Computed values

| Crystal | System | Functional | Remark | Relaxation volume (charge state -1, electron reservoir at the VBM) [Å³] | Relaxation volume ΔV_rel of the -1 charge state, Fermi energy at the conduction band edge [Å³] |
|---|---|---|---|---|---|
| m-HfO2 | Ni-on-Hf substitution, global-minimum configuration found for each charge state | DFT-r2SCAN | the spin is unsure; not checked against measurements | -1.2 | -2.1 |